HSE06 predicts that BiNbO$_4$ in I4$_1$/amd (remark: doubtful: two programs disagree under PBEsol) has a ΔE$_f$ of -2.10 eV per atom. r²SCAN+D3(BJ) gives F in R-3m (under an applied pressure of 1.5 GPa) (remark: without LO-TO splitting) a maximum zone-center phonon frequency (no LO-TO splitting) of 1034 cm^-1.